We ran PBEsol on the (100) surface of stishovite (SiO2) in P42/mnm (10.6 Å film) and found that its electron affinity χ is 4.08 eV. When SiO2 (phase not stated) is measured, the electron affinity is 0.9 eV. We ran revPBE+D3(BJ) on the (001) surface of rock-salt GaN in Fm-3m (12.8 Å film) and found that its electron affinity χ is 4.39 eV. As measured, GaN (wurtzite, P63mc) has an electron affinity of 4.1 eV (298 K). We ran PBEsol on the (001) face of BaN2Si in Cmce (t_film = 11.3 Å) and found that its electron affinity χ is 1.25 eV. We ran LDA on a sheet of ZrTiSeSO4 (remark: doubtful) and found that its electron affinity χ is 5.32 eV. We ran RPBE on a freestanding sheet of SSeW in R3m (2L) (remark: doubtful) and found that its electron affinity χ is 3.15 eV. We ran r²SCAN on a freestanding sheet of rucklidgeite (Bi2PbTe4) (2L) and found that its electron affinity χ is 4.34 eV. When a freestanding sheet of Bi3SbSe6 is calculated with SCAN, the electron affinity χ is 4.99 eV. We ran PBEsol on the (11-20) face of Sb2SrZn2 in P-3m1 (t_film = 9.0 Å) and found that its electron affinity χ is 3.06 eV. We ran TPSS on the (10-10) face of Pb3S2Se in P-3m1 (t_film = 11.0 Å) and found that its electron affinity χ is 3.94 eV. We ran HSE06@PBE on a freestanding sheet of MoS2Te2W in Cm (2L) and found that its electron affinity χ is 3.53 eV. We ran r²SCAN on the (100) face of AsIn5Sb4 in I-4m2 (t_film = 7.0 Å) and found that its electron affinity χ is 4.32 eV. We ran PBEsol on the (11-20) face of Ag2BaS2 in P-3m1 (t_film = 8.6 Å) and found that its electron affinity χ is 2.97 eV. We ran PBEsol on the (11-20) face of In2NP in P3m1 (t_film = 3.8 Å) and found that its electron affinity χ is 3.80 eV. We ran PBE0@PBE on the (11-20) face of Ba2Cl2PRb in P-6m2 (t_film = 8.9 Å) and found that its electron affinity χ is 1.30 eV. We ran PBEsol on the (010) face of Bi3S3SbTe3 in Cm (t_film = 6.3 Å) and found that its electron affinity χ is 4.21 eV. When the (0001) face of ilmenite LiNbO3 (t_film = 9.2 Å) is calculated with LDA, the electron affinity χ is 3.00 eV. In experiments on LiNbO3 (R3c), the electron affinity is 1.5 eV.